Simulation summary

| Formula | Symmetry | Case | Theory | Remark | Result |
|---|---|---|---|---|---|
| diamond cubic Si | - | Au_Si–Ge_Si pair, net spin 3 μB at charge 0 and 2 μB at charge -1, in a metastable form at charge -1 | HISS + one-dimensional multiphonon theory with HSE06 coupling | the spin is unsure; the pair isn't bound at some charges; from an extrapolated curve; other routes probably dominate; such values missed their lab check badly, and real capture can be far faster | direct nonradiative multiphonon electron capture cross section at T = 300 K, initial charge state 0 3.1e-19 cm²; σ_p(T = 300 K) for direct multiphonon capture of a hole at a defect of charge -1 1.3e-24 cm² |
| monoclinic ZrO2 | #14 | Sb_Zr, net spin 1 μB at charge 0 and 0 μB at charge -1 | DD-r²SCAN + one-dimensional multiphonon theory with HSE06 coupling | one charge is never the lowest (negative U); the host also self-traps holes; other routes probably dominate; such values missed their lab check badly, and real capture can be far faster | σ_p(T = 300 K) for direct multiphonon capture of a hole at a defect of charge -1 1e-24 cm² |
| C | #227 | Se_C, net spin 0 μB at charge 0 and 1 μB at charge -1, in a metastable form at charge 0 | r²SCAN + one-dimensional multiphonon theory with HSE06 coupling | one charge would lose its carrier to a band; such values missed their lab check badly, and real capture can be far faster | direct nonradiative multiphonon electron capture cross section at T = 300 K, initial charge state 0 1.3e-18 cm² |
| HfZrO4 | #7 | Ge_Hf, net spin 1 μB at charge -1 and 0 μB at charge -2 | HISS + one-dimensional multiphonon theory with HSE06 coupling | one charge is never the lowest (negative U); such values missed their lab check badly, and real capture can be far faster | direct nonradiative multiphonon electron capture cross section at T = 300 K, initial charge state -1 6.5e-19 cm² |
| rutile TiO2 | #136 | Ta_Ti, net spin 0 μB at charge +1 and 1 μB at charge 0 | HISS + one-dimensional multiphonon theory with HSE06 coupling | the carrier changes its orbital on the way; depends on the cell's size; from an extrapolated curve; other routes probably dominate; such values missed their lab check badly, and real capture can be far faster | direct nonradiative multiphonon electron capture cross section at T = 300 K, initial charge state +1 1.8e-15 cm² |
| corundum (Al2O3) | - | Ta_i, net spin 1 μB at charge +2 and 2 μB at charge +1 | HISS + one-dimensional multiphonon theory with HSE06 coupling | one charge is never the lowest (negative U); other routes probably dominate; such values missed their lab check badly, and real capture can be far faster | direct nonradiative multiphonon electron capture cross section at T = 300 K, initial charge state +2 7.7e-22 cm² |
| HfO2 | #29 | Mg_Hf, net spin 1 μB at charge -1 and 0 μB at charge -2 | r²SCAN + one-dimensional multiphonon theory with HSE06 coupling | one charge is never the lowest (negative U); from an extrapolated curve; near or past the s-wave limit, so it only shows fast capture; such values missed their lab check badly, and real capture can be far faster | σ_p(T = 300 K) for direct multiphonon capture of a hole at a defect of charge -2 1e-13 cm² |
| 4H-SiC | #186 | Mg_Si–F_i pair, on the hexagonal site of Si, net spin 1 μB at charge -2 and 0 μB at charge -3 | HISS + one-dimensional multiphonon theory with HSE06 coupling | one charge is never the lowest (negative U); the pair isn't bound at some charges; such values missed their lab check badly, and real capture can be far faster | direct nonradiative multiphonon electron capture cross section at T = 300 K, initial charge state -2 1.3e-20 cm² |
| wurtzite ZnO | #186 | Sb_Zn, net spin 0 μB at charge +3 and 1 μB at charge +2, in a metastable form at charge +3 | DD-r²SCAN + one-dimensional multiphonon theory with HSE06 coupling | one charge is never the lowest (negative U); from an extrapolated curve; near or past the s-wave limit, so it only shows fast capture; such values missed their lab check badly, and real capture can be far faster | direct nonradiative multiphonon electron capture cross section at T = 300 K, initial charge state +3 1.2e-13 cm² |
| tetragonal GeO2 | - | Va_Ge, net spin 2 μB at charge 0 and 1 μB at charge -1 | HISS + one-dimensional multiphonon theory with HSE06 coupling | the same atoms are lower as another defect; other routes probably dominate; such values missed their lab check badly, and real capture can be far faster | σ_p(T = 300 K) for direct multiphonon capture of a hole at a defect of charge -1 3.8e-21 cm² |
| α-quartz SiO2 | - | F_O–Hf_Si pair, net spin 0 μB at charge +1 and 1 μB at charge 0, in a metastable form at charge +1 | HISS + one-dimensional multiphonon theory with HSE06 coupling | it has rearranged away from the named sites; one charge is never the lowest (negative U); the carrier changes its orbital on the way; one vibration describes it poorly; such values missed their lab check badly, and real capture can be far faster | σ_p(T = 300 K) for direct multiphonon capture of a hole at a defect of charge 0 1.5e-22 cm² |
| zinc-blende GaAs | #216 | Mo_i, net spin 1 μB at charge +1 and 0 μB at charge 0 | HISS + one-dimensional multiphonon theory with HSE06 coupling | other routes probably dominate; such values missed their lab check badly, and real capture can be far faster | direct nonradiative multiphonon electron capture cross section at T = 300 K, initial charge state +1 4.3e-20 cm² |